According to DFT (r2SCAN), Na3VS4 (space group I-43m) has an electronic permittivity of 5.53. According to r2SCAN+rVV10, cubic As$_{3}$La$_{4}$ (space group #220) has a volume of 28 Å³ per atom. According to DFT (r2SCAN), Sr2Pt2SiP (space group P-6m2) has a density of 7.62 g/cm³, an energy above competing phases of 74 meV/atom, a cohesive energy of 4.94 eV/atom and a states at Fermi level of 0.60 per eV per atom. At the DFT (r2SCAN) level, AgTcO2F4 (space group P-421m) (gap: HSE06, wavelength: 589, thickness: 500) shows a theoretical Kane energy of the transition across the least direct gap of 0.00 eV. At the DD-r2SCANH with spin-orbit coupling level, rhombohedral AgBiC$_{2}$O$_{6}$ (space group #148) shows an excess of the least direct gap over the band gap by DD-r2SCANH of 0.00 eV. According to r2SCAN+rVV10, orthorhombic BrCr$_{2}$ISe$_{2}$ (space group #40) has a largest atomic moment of 2.96 μB, a magnetisation of 0.47 T and a lead of parallel spins over the best other order of 4.1 meV per magnetic atom. According to DFT (PBEsol), Sc3Si3H2 (space group Cmcm) has a net moment of 0.0 μB per atom. At the r2SCAN+rVV10 level, orthorhombic As$_{3}$Ge$_{3}$Rb (space group #62) shows an energy of formation of -0.3 eV per atom.